At the r²SCAN, Reuss's bound at 300 K level, PtHfO4 (space group Pmn21) shows a Reuss bulk modulus at 300 K by r2SCAN of 215.8 GPa.
At the DFT-r2SCAN level, TiTa4Fe6Sb5 (space group R3m) shows a largest atomic moment of 2.08 μB, a magnetisation of 0.04 T and a lead of parallel spins over the best other order of -29 meV per magnetic atom.